First-principles data

At the r²SCAN+rVV10 level, La4Bi3Se (space group P2/c, #13) shows an elastic constant C44 of 48.4 GPa, an elastic constant C55 of 48.7 GPa, an elastic constant C66 of 34.3 GPa, an elastic constant C15 of -20.8 GPa, an elastic constant C25 of 20.1 GPa and an elastic constant C35 of 0.1 GPa. At the r²SCAN+rVV10 level, AuSn2Se4 (space group Cc, #9) shows an elastic constant C46 of 0.0 GPa.